Ti4AlSi3 (titanium aluminum silicide) (space group #6); GGA-PBEsol; density of states within about 0.4 eV of the Fermi level: 0.501 states/eV per atom
MoRu3 (space group Fm-3m); RPBE; density of states within about 0.4 eV of the Fermi level: 1.526 states/eV per atom; spin polarisation near the Fermi level: -7.94 %; largest spin moment on one atom: 1.155 μB
TlIn (space group R-3m), Cd substituting for Tl, 6.25% Cd; WC; density of states within about 0.4 eV of the Fermi level: 0.606 states/eV per atom
HfCo2 (space group Fd-3m); GGA-PBEsol; density of states within about 0.4 eV of the Fermi level: 1.297 states/eV per atom
AgSnSe2 (silver tin selenide) (space group #166), Ti_Sn defect, 25% Ti; GGA-PBE; density of states within about 0.4 eV of the Fermi level: 0.309 states/eV per atom
ZrTaC2 (zirconium tantalum carbide) (space group #166); GGA-PBEsol; density of states within about 0.4 eV of the Fermi level: 0.281 states/eV per atom
rhombohedral Sb; GGA-PBE; density of states within about 0.4 eV of the Fermi level: 0.185 states/eV per atom
HfTi3CN3 (space group #160); GGA-PBE; density of states within about 0.4 eV of the Fermi level: 0.361 states/eV per atom